Computed values

When CH3 on Si-precovered (8.8 nm⁻²), Si-terminated C54-TiSi2(111) (A = 1.36 nm²) is calculated with rev-vdW-DF2, the net Bader charge on the adsorbate is -0.59 e, the work function change on adsorption is -0.28 eV and the highest harmonic wavenumber of the adsorbate is 3032 cm-1.
When cyclo[C(O)CCHCHCHCCHCH] adsorbed on Rh(100) is calculated with rev-vdW-DF2, the net Bader charge on the adsorbate is -0.86 e, the work function change on adsorption (one adsorbate per 1.16 nm²) is -0.82 eV and the highest harmonic wavenumber of the adsorbate is 3080 cm-1.
When CFO on Pt(111) is calculated with rev-vdW-DF2, the net Bader charge on the adsorbate is -0.20 e, the work function change on adsorption (one adsorbate per 1.29 nm²) is 0.32 eV and the highest harmonic wavenumber of the adsorbate is 1735 cm-1.
When Si2Cl6 on Si0.5Ge0.5(100) where every dimer has OH on its Si atom and H on its Ge atom, these alternating sides along the row (not dissociated, surface concentration 0.82E14 cm-2) is calculated with r2SCAN+rVV10 (remark: one random arrangement of the alloy), the net Bader charge on the adsorbate is -0.02 e and the vacuum level shift on adsorption is 0.27 eV.
We ran rev-vdW-DF2 on Al(C2H5)(acetylacetonate) adsorbed on Al-terminated Ni2Al3(10-11) (acac: acetylacetonate) and found that its net Bader charge on the adsorbate is -1.52 e, its work function change on adsorption (one adsorbate per 1.93 nm²) is -0.16 eV and its highest harmonic wavenumber of the adsorbate is 3058 cm-1.
We ran rev-vdW-DF2 on SiH3N(CH3)2 adsorbed on the O-precovered (12.9 nm⁻²), Si-terminated (112) surface of tetragonal WSi2 (A = 1.24 nm²) (remark: the surface itself rearranges; may include a further rebuilding of the surface) and found that its net Bader charge on the adsorbate is 0.09 e, its work function change on adsorption is -1.15 eV and its highest harmonic wavenumber of the adsorbate is 3087 cm-1.
When Hf(cyclo[CCHCHCHCH])CpCl2 adsorbed on Hf/N-terminated HfN(100) is calculated with rev-vdW-DF2, the net Bader charge on the adsorbate is -1.47 e, the work function change on adsorption (one adsorbate per 1.54 nm²) is 0.45 eV and the highest harmonic wavenumber of the adsorbate is 3175 cm-1.
We ran rev-vdW-DF2 on SiH3SiH2SiH2(ads) on Mo3Si(110) (Si-term., 3.0 CO/nm² preadsorbed) (A = 1.35 nm²) and found that its net Bader charge on the adsorbate is -0.36 e, its work function change on adsorption is -0.26 eV and its highest harmonic wavenumber of the adsorbate is 2151 cm-1.